LDA run on sudburyite (PdSb) [P63/mmc], Pt substitutional on Pd, site fraction 1/16 finished: DOS within ~0.4 eV of EF = 0.472 states/eV per atom
GGA-PBE run on MnS2 [Pa-3], Fe substitutional on Mn, 25% Fe-doped finished: DOS within ~0.4 eV of EF = 0.448 states/eV per atom, spin polarization near EF = -87.38 %, total magnetization of the cell = 3.013 μ_B, largest local magnetic moment (spin contribution) = 1.177 μ_B
r²SCAN run on NbWC2 [P-6m2], Se substituting for C (next to 3 Nb and 3 W), 1 in 16 finished: DOS within ~0.4 eV of EF = 0.311 states/eV per atom
GGA-PBEsol run on TiZrHfN3 [P3m1], Sc substitutional on Zr, 11.1% Sc-doped finished: DOS within ~0.4 eV of EF = 0.327 states/eV per atom
PBE+U run on CdCuO2 [P3m1] finished: DOS within ~0.4 eV of EF = 0.412 states/eV per atom, spin polarization near EF = -60.90 %, largest local magnetic moment (spin contribution) = 0.658 μ_B
GGA-PBE run on Zn5Cd [P-6m2], neutral Cd vacancy, 24-atom simulation cell finished: DOS within ~0.4 eV of EF = 0.293 states/eV per atom
r²SCAN+rVV10 run on SnHgSeTe [Pm], under -1.6% of biaxial strain in the (100) plane ({100} on the underlying tetragonal axes) (remark: doubtful) finished: DOS within ~0.4 eV of EF = 0.334 states/eV per atom
r²SCAN run on ullmannite (NiSbS) finished: DOS within ~0.4 eV of EF = 0.408 states/eV per atom
SCAN run on Zr2TaNb2N5 [Imm2] finished: DOS within ~0.4 eV of EF = 0.374 states/eV per atom
GGA-PBEsol run on ordered Sn0.6Si0.4 [R-3m] finished: DOS within ~0.4 eV of EF = 0.082 states/eV per atom
GGA-PBE run on Hf2CSn MAX phase, neutral Hf vacancy, 32-atom simulation cell (remark: doubtful) finished: DOS within ~0.4 eV of EF = 0.314 states/eV per atom
WC run on ordered Si0.5Ge0.5SSe, atomically thin sheet finished: DOS within ~0.4 eV of EF = 0.171 states/eV per atom
LDA run on MoNbS2Se2 [P-6m2], neutral Mo vacancy, 24-atom simulation cell finished: DOS within ~0.4 eV of EF = 0.703 states/eV per atom
vdW-DF-cx run on rhombohedral Sb [R-3m], substitutional Ge, 6.25% Ge-doped (remark: doubtful) finished: DOS within ~0.4 eV of EF = 0.236 states/eV per atom
GGA-PBEsol run on SnAuLa [P63mc], Li substitutional on Au, doped with 8.33% lithium and biaxially strained by +1.2% in the (0001) plane finished: DOS within ~0.4 eV of EF = 0.222 states/eV per atom
GGA-PBEsol run on ordered Co2Hf0.5Zr0.5Si0.5Ge1.5 [Amm2] finished: DOS within ~0.4 eV of EF = 0.661 states/eV per atom, mixing energy relative to Co4HfZrSi4 and Co4HfZrGe4 in the Cmmm structure = 0.5 meV/atom
GGA-PBE run on NiMoSi [F-43m] finished: DOS within ~0.4 eV of EF = 1.112 states/eV per atom, spin polarization near EF = 11.94 %, largest local magnetic moment (spin contribution) = 0.822 μ_B
RPBE run on Ir2P [Fm-3m], Sb substitutional on P, site fraction 1/8 finished: DOS within ~0.4 eV of EF = 0.349 states/eV per atom
rSCAN run on GeCSn14 [F-43m] finished: DOS within ~0.4 eV of EF = 0.216 states/eV per atom
AM05 run on AgRu [R-3m] finished: DOS within ~0.4 eV of EF = 1.243 states/eV per atom
GFN1-xTB (tight binding) run on WNbS2Se2 [P3m1], Mo substitutional on W, site fraction 1/4 (remark: doubtful: it relaxed to a cell whose proportions differ from the given one's by over 8%) finished: DOS within ~0.4 eV of EF = 0.534 states/eV per atom
r²SCAN run on CsCl-type AuMg (remark: doubtful) finished: DOS within ~0.4 eV of EF = 0.300 states/eV per atom
GGA-PBE run on Ge [P63/mmc], substitutional Mg (site 1 of 2), site fraction 1/36 finished: DOS within ~0.4 eV of EF = 0.435 states/eV per atom
GGA-PBE run on NiCoPd [P3m1] finished: DOS within ~0.4 eV of EF = 1.177 states/eV per atom, spin polarization near EF = -66.81 %, largest local magnetic moment (spin contribution) = 1.875 μ_B
GGA-PBE run on NbSi2C3 [R3], P substituting for C (site 2 of 4), 1 in 12 finished: DOS within ~0.4 eV of EF = 0.316 states/eV per atom
r²SCAN run on RuIr2NiSi8 [Cmmm], Zn substituting for Ir, 1 in 4 finished: DOS within ~0.4 eV of EF = 0.255 states/eV per atom
GGA-PBEsol run on Al5V2 [P4/mbm] finished: DOS within ~0.4 eV of EF = 0.593 states/eV per atom
GGA-PBEsol run on HfGe2 [Cmcm], neutral B at an interstitial site, 30-atom simulation cell finished: DOS within ~0.4 eV of EF = 0.295 states/eV per atom
GGA-PBEsol run on MoTiN [I41md] finished: DOS within ~0.4 eV of EF = 0.736 states/eV per atom
PW91 run on Fe3AlCo4 [Im-3m] finished: DOS within ~0.4 eV of EF = 0.558 states/eV per atom, spin polarization near EF = -28.73 %, largest local magnetic moment (spin contribution) = 2.801 μ_B
GGA-PBEsol run on Ge3Si2C [Imm2] finished: DOS within ~0.4 eV of EF = 0.072 states/eV per atom
GGA-PBEsol run on AuInGa [F-43m], Al substituting for In, 1 in 8 (remark: doubtful) finished: DOS within ~0.4 eV of EF = 0.299 states/eV per atom